First-principles data

With HISS, we obtain for Sn substituting for Ga in Ga2S2Se [I41md] (1 in 12) a theoretical widest band gap in the vicinity of the Fermi level of 1.348 eV, a theoretical electronic gap between occupied and empty levels of 1.210 eV, a total magnetic moment per cell of 1 μB and a largest local magnetic moment (spin contribution) of 0.239 μB.